DFT results

Formula	Space group	Case	Method	Remark	Result
Bi4As2Se3	P-3m1	(0001) surface	the study of adsorption in HSE06 (starting from r2SCAN+rVV10's structures)	-	HSE06 ΔE_ads(H) 1.01 eV
ZrTi5N4	C2/m	(100)-oriented surface	r2SCAN meta-GGA	-	surface energy γ 1.67 J m-2
KNaGdTaO5	P4/nmm	(001)-oriented surface	the study of adsorption in HSE06 (starting from r2SCAN's structures)	-	OH adsorption energy (HSE06) 2.28 eV
La5Sb4Te	Immm	(010)-oriented surface	RPBE	on (010), next to La	RPBE energy barrier for dissociative chemisorption of CO2(g) 0.54 eV; RPBE energy barrier for CO2 dissociation from the molecularly adsorbed state 1.17 eV; RPBE transition-state energy for CO2 dissociation 0.54 eV; RPBE dissociative adsorption energy of CO2 (adjacent fragments) -0.21 eV
Li2SrGeSe4	I-42m	(110)-oriented surface	r2SCAN+rVV10	-	surface energy γ 0.56 J m-2
CuAlTe2	I-42d	Pd on Al's site	r2SCAN, against HSE06's band edges	-	acceptor level above the VBM 0.81 eV; min(ET − EV, EC − ET) for the deepest defect level 0.83 eV
Lu12OsTa3O28	C2	-	r2SCAN meta-GGA	-	max. atomic moment 1.36 μ_B; magnetic polarization J 0.00 T; energy gain of the FM state over the most stable alternative spin configuration -3 meV per magnetic atom
CaSc17B36	R-3m	-	r2SCAN meta-GGA	-	cell volume per atom 10.2 Å3/atom
Os5ZnGe4	P4/mmm	-	r2SCAN meta-GGA	-	net magnetization 0.00 μB/atom
Li5Ni2Fe5O12	C2	-	r2SCAN+U	-	enthalpy of formation -1.81 eV atom⁻¹
LaTi7Ta8C16	P-1	(132)-oriented surface	r2SCAN meta-GGA	-	surface energy γ 1.28 J m-2
Ba3V2O7	I4/mmm	-	r2SCAN meta-GGA	-	enthalpy of formation -2.96 eV atom⁻¹
orthorhombic strontium stannate	Pnma	-	HSE06 hybrid DFT	-	Nv*K* (electrons, HSE06) 1; me* (HSE06, lightest direction) 0.31 mₑ; HSE06 electron effective mass along the heaviest direction 0.37 mₑ; assured n-type complexity factor calculated with the HSE06 hybrid functional 1; assured HSE06 electron DOS effective mass 0.34 mₑ; minimum vertical separation between the two lowest conduction bands near the CBM (HSE06, up to 5 eV) 3.14 eV
Hg3CdTe4	P-43m	-	HSE06+D3	-	calculated bandgap 0.44 eV
MgAu2Zn	Fm-3m	without spin polarization	r2SCAN meta-GGA	-	cell volume per atom 16.4 Å3/atom
Pt3In2	P6_3/mmc	(0001)-oriented surface	r2SCAN meta-GGA	-	surface energy γ 1.05 J m-2
MnSc2O4	Fd-3m	-	r2SCAN meta-GGA	-	max. atomic moment 4.06 μ_B; magnetic polarization J 0.00 T; energy gain of the FM state over the most stable alternative spin configuration -9 meV per magnetic atom
ZrZn2Ge2	Cmcm	(010)-oriented surface	r2SCAN meta-GGA	-	surface energy γ 0.98 J m-2
Zn8Se7S	F-43m	Si on the Se site (SiSe)	the study of a defect (r2SCAN, against HSE06's band edges)	-	formation energy of the defect with the Fermi level at mid-gap, under growth conditions that favour it 2.68 eV; defect formation energy at mid-gap on the lowest-energy site under the most favorable growth conditions 2.65 eV
Hg4CdS5	P3m1	-	HSE06+D3	-	enthalpy of formation -0.34 eV atom⁻¹
InTaS2	P-6m2	-	DFT (PBEsol)	-	cell volume per atom 20.2 Å3/atom
BaGa3Sn	I4mm	-	r2SCAN+rVV10	-	compression modulus 52 GPa
tungsten digermanide	I4/mmm	-	r2SCAN meta-GGA	-	cell volume per atom 15.1 Å3/atom
BaSnP	P4/nmm	-	r2SCAN meta-GGA	-	density 4.86 g/cm3; signed distance to the hull of all other phases (positive above) 27 meV/atom; E_coh per atom 3.76 eV atom⁻¹; total density of states (TDOS) at EF 0.35 per eV per atom
Zr3SnO8	P-43m	-	r2SCAN meta-GGA	-	G-modulus 45 GPa; Young's modulus 126 GPa
RbMoO2(AsO4)	Fddd	-	r2SCAN meta-GGA	-	electron polaron level below the CBM 1.31 eV; electron self-trapping energy 0.43 eV; self-trapping energy of a metal- or metalloid-centered electron polaron 0.43 eV
Mg7SnSb8F40	P1	-	r2SCAN meta-GGA	-	compression modulus 41 GPa
kesterite Cu2BeSnS4	-	-	r2SCAN+rVV10	-	density 4.38 g/cm3; signed distance to the hull of all other phases (positive above) 15 meV/atom; E_coh per atom 4.12 eV atom⁻¹
MAX-phase Zr2InN	-	(10-11)-oriented surface	DFT-LDA	-	work function 4.08 eV
HfNi3	Pmmn	-	r2SCAN+rVV10	-	compression modulus 201 GPa
Sr6P3N	R-3	-	DD-r2SCANH with spin-orbit coupling	-	DD-r2SCANH minimum direct gap minus fundamental gap 0.21 eV
W3Re	Pm-3n	-	r2SCAN meta-GGA	-	compression modulus 334 GPa